First-principles data

## B19 MoRh [Pmma]
HSE results
remark: not checked against measurements; the lattice has imaginary phonons at 295 K in one or more functionals
Fermi surface area (both spin channels included): 47.9 Å⁻²
average Fermi velocity: 7.48 ×10⁵ m/s
Fermi-level DOS per atom: 0.613 states/(eV atom)

## LiPt7 [Fm-3m]
LAK results
remark: not checked against measurements
Fermi surface area (both spin channels included): 55.9 Å⁻²
average Fermi velocity: 5.43 ×10⁵ m/s
Fermi-level DOS per atom: 1.16 states/(eV atom)

## nickeline (NiAs) [P63/mmc]
LAK results
remark: not checked against measurements; the lattice has imaginary phonons at 295 K in one or more functionals
Fermi surface area (both spin channels included): 34.3 Å⁻²
average Fermi velocity: 7.93 ×10⁵ m/s
Fermi-level DOS per atom: 0.416 states/(eV atom)

## PtLi [#187]
r²SCAN results
remark: not checked against measurements
Fermi surface area (both spin channels included): 31.4 Å⁻²
average Fermi velocity: 9.83 ×10⁵ m/s
Fermi-level DOS per atom: 0.284 states/(eV atom)

## B2 AlRu [#221]
LAK results
remark: not checked against measurements
Fermi surface area (both spin channels included): 54.8 Å⁻²
average Fermi velocity: 7.36 ×10⁵ m/s
Fermi-level DOS per atom: 0.772 states/(eV atom)

## MAX-phase GaV2C
HSE results
remark: not checked against measurements; this method has a lower state, which isn't used
Fermi surface area (both spin channels included): 25.3 Å⁻²
average Fermi velocity: 4.77 ×10⁵ m/s
Fermi-level DOS per atom: 0.455 states/(eV atom)

## C15 YAl2
GGA-PBEsol results
remark: not checked against measurements
Fermi surface area (both spin channels included): 18.1 Å⁻²
average Fermi velocity: 4.38 ×10⁵ m/s
Fermi-level DOS per atom: 0.711 states/(eV atom)

## breithauptite (NiSb) [#194]
TASK results
remark: not checked against measurements
Fermi surface area (both spin channels included): 30.4 Å⁻²
average Fermi velocity: 8.92 ×10⁵ m/s
Fermi-level DOS per atom: 0.394 states/(eV atom)

## Nb [Im-3m]
GGA-PBEsol results
remark: not checked against measurements
Fermi surface area (both spin channels included): 79.6 Å⁻²
average Fermi velocity: 6.93 ×10⁵ m/s
Fermi-level DOS per atom: 1.42 states/(eV atom)

## δ-TaN
GGA-PBEsol results
remark: not checked against measurements; the lattice has imaginary phonons at 295 K in one or more functionals
Fermi surface area (both spin channels included): 66.7 Å⁻²
average Fermi velocity: 11.3 ×10⁵ m/s
Fermi-level DOS per atom: 0.391 states/(eV atom)

## θ-Ga2Cu [#123]
RPBE results
remark: not checked against measurements
Fermi surface area (both spin channels included): 31.7 Å⁻²
average Fermi velocity: 11.9 ×10⁵ m/s
Fermi-level DOS per atom: 0.285 states/(eV atom)

## Ir
HSE results
remark: not checked against measurements
Fermi surface area (both spin channels included): 78.2 Å⁻²
average Fermi velocity: 10.3 ×10⁵ m/s
Fermi-level DOS per atom: 0.705 states/(eV atom)

## Cu2CaSi2 [#139]
GGA-PBEsol results
remark: not checked against measurements
Fermi surface area (both spin channels included): 25.4 Å⁻²
average Fermi velocity: 8.53 ×10⁵ m/s
Fermi-level DOS per atom: 0.298 states/(eV atom)

## AlB2-type NbB2
r²SCAN results
remark: not checked against measurements
Fermi surface area (both spin channels included): 50.7 Å⁻²
average Fermi velocity: 9.25 ×10⁵ m/s
Fermi-level DOS per atom: 0.332 states/(eV atom)

## CsCl-type PdLu
LAK results
remark: not checked against measurements
Fermi surface area (both spin channels included): 36.4 Å⁻²
average Fermi velocity: 8.97 ×10⁵ m/s
Fermi-level DOS per atom: 0.510 states/(eV atom)

## W
LAK results
remark: not checked against measurements
Fermi surface area (both spin channels included): 30.1 Å⁻²
average Fermi velocity: 10.5 ×10⁵ m/s
Fermi-level DOS per atom: 0.322 states/(eV atom)

## Pd2YSi2 [#139]
HSE results
remark: not checked against measurements
Fermi surface area (both spin channels included): 26.9 Å⁻²
average Fermi velocity: 8.29 ×10⁵ m/s
Fermi-level DOS per atom: 0.351 states/(eV atom)

## LuPt2Si2 [I4/mmm]
LAK results
remark: not checked against measurements; the lattice has imaginary phonons at 295 K in one or more functionals
Fermi surface area (both spin channels included): 27.0 Å⁻²
average Fermi velocity: 6.16 ×10⁵ m/s
Fermi-level DOS per atom: 0.510 states/(eV atom)

## Ni2TaAl [Fm-3m]
r2SCAN+SOC results
remark: not checked against measurements; the lattice has imaginary phonons at 295 K in one or more functionals
Fermi surface area (both spin channels included): 25.5 Å⁻²
average Fermi velocity: 4.27 ×10⁵ m/s
Fermi-level DOS per atom: 0.512 states/(eV atom)

## LiB [#194]
r2SCAN+SOC results
remark: not checked against measurements; the lattice has imaginary phonons at 295 K in one or more functionals
Fermi surface area (both spin channels included): 17.4 Å⁻²
average Fermi velocity: 8.58 ×10⁵ m/s
Fermi-level DOS per atom: 0.177 states/(eV atom)

## SrAg5 [P6/mmm]
TASK results
remark: not checked against measurements
Fermi surface area (both spin channels included): 24.7 Å⁻²
average Fermi velocity: 11.2 ×10⁵ m/s
Fermi-level DOS per atom: 0.321 states/(eV atom)

## B19 IrMo
GGA-PBEsol results
remark: not checked against measurements
Fermi surface area (both spin channels included): 45.4 Å⁻²
average Fermi velocity: 6.65 ×10⁵ m/s
Fermi-level DOS per atom: 0.667 states/(eV atom)

## AlV2C MAX phase
r2SCAN+SOC results
remark: not checked against measurements
Fermi surface area (both spin channels included): 26.3 Å⁻²
average Fermi velocity: 3.95 ×10⁵ m/s
Fermi-level DOS per atom: 0.627 states/(eV atom)

## Ti3SiC2 [#194]
r2SCAN+SOC results
remark: not checked against measurements
Fermi surface area (both spin channels included): 19.9 Å⁻²
average Fermi velocity: 5.66 ×10⁵ m/s
Fermi-level DOS per atom: 0.358 states/(eV atom)